{"compound": "bare (0001)-oriented ruthenium surface", "system": "ordered monolayer of the carboxylic acid C3H6O2 (R-COOH → RCOO* + ½ H2, R = ethyl), 5.29 molecules per nm², 1 per cell", "method": "rev-vdW-DF2", "remark": "this kind of calculation missed its lab check; such changes were mostly too negative", "work function difference (coated minus uncoated) [eV]": -1.83}
{"compound": "α-quartz SiO2(0001) with 9.7 geminal silanols per nm²", "system": "ordered monolayer of the silanetriol C10H7F17O3Si (O-H* + R-Si(OH)3 → O-Si(OH)2R* + H2O, R = 1H,1H,2H,2H-perfluorodecyl), 3.25 molecules per nm², 2 per cell", "method": "r2SCAN+rVV10 on rev-vdW-DF2 geometries", "remark": "this kind of calculation missed its lab check; such changes were mostly too negative; the silanes aren't cross-linked", "ΔWF upon coating (vacuum-level offset, band bending not included) [eV]": 1.41}
{"compound": "bare α-Al2O3(0001) slab", "system": "ordered monolayer of the amine C8H19N (R-NH2 → RNH2*, R = octyl), 2.56 molecules per nm², 1 per cell", "method": "r2SCAN+rVV10 on rev-vdW-DF2 geometries", "remark": "this kind of calculation missed its lab check; such changes were mostly too negative", "ΔWF upon coating (vacuum-level offset, band bending not included) [eV]": -1.81}
{"compound": "bare (111)-oriented copper surface", "system": "ordered monolayer of the phosphonic acid C4H11O3P (R-PO(OH)2 → RPO3* + H2, R = butyl), 3.64 molecules per nm², 1 per cell", "method": "BEEF-vdW on rev-vdW-DF2 geometries", "remark": "this kind of calculation missed its lab check; such changes were mostly too negative", "work function difference (coated minus uncoated) [eV]": -0.53}
{"compound": "bare wurtzite ZnO(10-10)", "system": "ordered monolayer of the phosphonic acid C12H27O3P (R-PO(OH)2 → RPO3H* + H*, R = dodecyl, H* on a surface anion), 3.98 molecules per nm², 2 per cell", "method": "r2SCAN+rVV10 on rev-vdW-DF2 geometries", "remark": "this kind of calculation missed its lab check; such changes were mostly too negative; a proton has passed between the heads, so the equation gives their average form", "ΔWF upon coating (vacuum-level offset, band bending not included) [eV]": 0.00}
{"compound": "clean (101) facet of anatase-phase TiO2", "system": "ordered monolayer of the phosphonic acid C11H25O3P (R-PO(OH)2 → RPO3H* + H*, R = undecyl, H* on a surface anion), 2.58 molecules per nm², 1 per cell", "method": "optB88-vdW on rev-vdW-DF2 geometries", "remark": "this kind of calculation missed its lab check; such changes were mostly too negative", "ΔWF upon coating (vacuum-level offset, band bending not included) [eV]": -1.30}
{"compound": "bare W(110)", "system": "ordered monolayer of the sulfonic acid C6H6O3S (R-SO3H → RSO3* + ½ H2, R = phenyl), 4.04 molecules per nm², 2 per cell", "method": "optB88-vdW on rev-vdW-DF2 geometries", "remark": "this kind of calculation missed its lab check; such changes were mostly too negative; noisy by about 0.05 eV", "work function difference (coated minus uncoated) [eV]": -3.09}
{"compound": "clean TiN(100)", "system": "ordered monolayer of the carboxylic acid C5H10O2 (R-COOH → RCOO* + ½ H2, R = butyl), 3.74 molecules per nm², 1 per cell", "method": "rev-vdW-DF2", "remark": "this kind of calculation missed its lab check; such changes were mostly too negative", "work function difference (coated minus uncoated) [eV]": 0.16}
{"compound": "pristine m-HfO2(-111)", "system": "ordered monolayer of the thiol C6H6S (R-SH → RS* + H*, R = phenyl, H* on a surface anion), 2.29 molecules per nm², 1 per cell", "method": "rev-vdW-DF2", "remark": "this kind of calculation missed its lab check; such changes were mostly too negative", "ΔWF upon coating (vacuum-level offset, band bending not included) [eV]": -0.74}
{"compound": "bare Mo(110)", "system": "ordered monolayer of the phosphonic acid C11H25O4P (R-PO(OH)2 → RPO3H* + ½ H2, R = 11-hydroxyundecyl), 4.77 molecules per nm², 1 per cell", "method": "r2SCAN+rVV10 on rev-vdW-DF2 geometries", "remark": "this kind of calculation missed its lab check; such changes were mostly too negative", "work function difference (coated minus uncoated) [eV]": -2.41}
{"compound": "clean Cu2O(111)", "system": "ordered monolayer of the sulfonic acid C18H38O3S (R-SO3H → RSO3* + H*, R = octadecyl, H* on a surface anion), 4.84 molecules per nm², 3 per cell", "method": "r2SCAN+rVV10 on rev-vdW-DF2 geometries", "remark": "this kind of calculation missed its lab check; such changes were mostly too negative; a non-stoichiometric surface may be more stable; not every molecule is bonded to the surface; protons moved, so the layer isn't quite the equation's product; includes a rearrangement of the surface", "ΔWF upon coating (vacuum-level offset, band bending not included) [eV]": -1.44}
{"compound": "bare monoclinic WO3(001)", "system": "ordered monolayer of the alcohol C12H26O (R-OH → RO* + H*, R = dodecyl, H* on a surface anion), 3.69 molecules per nm², 2 per cell", "method": "r2SCAN+rVV10 on rev-vdW-DF2 geometries", "remark": "this kind of calculation missed its lab check; such changes were mostly too negative; protons moved, so the layer isn't quite the equation's product", "ΔWF upon coating (vacuum-level offset, band bending not included) [eV]": -2.00}
{"compound": "bare (110)-oriented tantalum surface", "system": "ordered monolayer of the phosphonic acid C12H27O3P (R-PO(OH)2 → RPO3* + H2, R = dodecyl), 4.35 molecules per nm², 1 per cell", "method": "BEEF-vdW on rev-vdW-DF2 geometries", "remark": "this kind of calculation missed its lab check; such changes were mostly too negative", "work function difference (coated minus uncoated) [eV]": -2.05}
{"compound": "pristine m-ZrO2(-111)", "system": "ordered monolayer of the thiol C11H24S (R-SH → RS* + H*, R = undecyl, H* on a surface anion), 2.25 molecules per nm², 1 per cell", "method": "optB88-vdW on rev-vdW-DF2 geometries", "remark": "this kind of calculation missed its lab check; such changes were mostly too negative", "ΔWF upon coating (vacuum-level offset, band bending not included) [eV]": -0.70}
{"compound": "bare (111)-oriented silver surface", "system": "ordered monolayer of the phosphonic acid C18H39O3P (R-PO(OH)2 → RPO3H* + ½ H2, R = octadecyl), 3.47 molecules per nm², 1 per cell", "method": "rev-vdW-DF2", "remark": "this kind of calculation missed its lab check; such changes were mostly too negative", "work function difference (coated minus uncoated) [eV]": -0.60}
{"compound": "bare (111)-oriented gold surface", "system": "ordered monolayer of the thiol C7H8S (R-SH → RS* + ½ H2, R = benzyl), 4.58 molecules per nm², 2 per cell", "method": "rev-vdW-DF2", "remark": "this kind of calculation missed its lab check; without the metal adatoms that real thiolates bind; such changes were mostly too negative; without the herringbone reconstruction", "work function difference (coated minus uncoated) [eV]": -1.46}